Simulation summary

| compound | space group | theory | volume per atom [Å³ per atom] |
|---|---|---|---|
| Sr2AuSb | Fm-3m | r2SCAN meta-GGA | 30.7 |
| Ti5Si3C | P63/mcm | r2SCAN meta-GGA | 13.8 |
| K6Mg3As4S16 | I-43d | HSE06 hybrid DFT | 26.7 |
| Zn3H2I4 | C2/c | HSE06 hybrid DFT | 33.1 |
| ZnAl2SiAs4 | I-4 | r2SCAN+rVV10 | 21.9 |
| AgBiTi2O6 | Pmc21 | optB86b-vdW | 11.7 |
| Na6SrCaFe4(PO4)6 | R-3 | r2SCAN+U | 12.2 |
| AlB2 | P6/mmm | r2SCAN meta-GGA | 8.5 |
| KNa3Li4(O2)4 | P-3m1 | r2SCAN meta-GGA | 10.7 |
| Cu4CdZnO8 | I-4m2 | r2SCAN meta-GGA | 11.8 |
| InGa5N4 | P3m1 | r2SCAN meta-GGA | 13.6 |
| RbZnAuTe2 | Cmme | HSE06 hybrid DFT | 34.5 |